Calculated properties

crystal	system	functional	remark	result
an adlayer of NH2 on Si-terminated C54-TiSi2(111)	1.36 nm² cell	optB88-vdW//rev-vdW-DF2	not checked against measurements; the surface itself rearranges	average formation energy per adsorbed species at 2.9 per square nanometre, relative to NH₃ and H₂ in the gas phase -0.79 eV; average formation energy per adsorbed species at 5.9 per square nanometre, relative to NH₃ and H₂ in the gas phase -0.77 eV; average formation energy per adsorbed species at 10.3 per square nanometre, relative to NH₃ and H₂ in the gas phase -0.58 eV
an adlayer of tmm on Ru(10-11)	0.93 nm² cell, tmm: trimethylenemethane	RPBE//rev-vdW-DF2	-	average formation energy per adsorbed species at 1.1 per square nanometre, relative to CH₄ and H₂ in the gas phase 3.81 eV; average formation energy per adsorbed species at 2.2 per square nanometre, relative to CH₄ and H₂ in the gas phase 4.09 eV; average formation energy per adsorbed species at 3.2 per square nanometre, relative to CH₄ and H₂ in the gas phase 4.22 eV; average formation energy per adsorbed species at 4.3 per square nanometre, relative to CH₄ and H₂ in the gas phase 4.78 eV